DFT results

We ran SevenNet-l3i5 (machine-learned potential) on ordered Hf$_{0.25}$Ti$_{0.75}$N (No. 221) and found that its volume is 10.2 Å³ per atom.

When Sb$_2$Sr$_2$CaZn$_2$O$_8$ (No. 139) is calculated with r²SCAN+rVV10, the volume is 14.2 Å³ per atom.

We ran PBE+D3(BJ) on WSeTe (No. 186) and found that its volume is 21.9 Å³ per atom.

We ran bond-order (force field) on ordered CdSe$_{0.2}$Te$_{0.8}$ (No. 160) (-2.4% (0001) biaxial strain) and found that its volume is 31.7 Å³ per atom.

When Pt$_3$Au (No. 65) is calculated with EAM (force field), the volume is 15.5 Å³ per atom.

When ordered In$_{0.8}$Ga$_{0.2}$As (No. 160) is calculated with DFT (PBEsol), the volume is 27.1 Å³ per atom.

We ran PBE+D3 on CdSnO3 (R32) (+2% biaxial strain in the (11-20) plane) and found that its volume is 13.7 Å³ per atom.

We ran r2SCAN meta-GGA on CuAu-ordered GaAs$_{0.5}$Sb$_{0.5}$ and found that its volume is 25.7 Å³ per atom.